DFT results

formula, system, method, remark, energy of the uncleaved crystal above the bulk monoclinic phase (space group P21/c) [meV per cation]
isolated slab with 4 metal-atom layers built from bulk P42/nmc Hf₀.₅Zr₀.₅O₂ in the (001) orientation, "indexing cell: 3.6 × 3.6 × 5.2 Å, cation order: alternating Hf/Zr planes, adsorbates: none", LDA on r2SCAN+rVV10 geometries, not checked against measurements, 84.5
isolated slab with 5 metal-atom layers built from bulk P42/nmc HfO₂ in the (101) orientation, "reference cell for hkl: 3.6 × 3.6 × 5.2 Å, adsorbate loading per face: 3 H₂O per 45 Å²", PBEsol on r2SCAN+rVV10 geometries, not checked against measurements, 134.8